Calculated properties

compound  space group  functional  total magnetic moment per atom [Bohr magnetons per atom]
Pd11Ag24Te  P1  DFT (r2SCAN)  0.00
LaTl7  Fm-3m  DFT (r2SCAN)  0.00
Sr2YS3  I4/mmm  DFT (PBEsol)  0.00
Na2ZnH2Te  Cmc21  r2SCAN+rVV10  0.00
CaCdO2  P4/mmm  hybrid DFT (HSE06)  0.00
ScHf5Pd16Si7  I4mm  DFT (LDA)  0.00
PaFeSn  F-43m  DFT (r2SCAN)  0.33
CsLa4AlTiTa4O20  P-1  DFT (r2SCAN)  0.00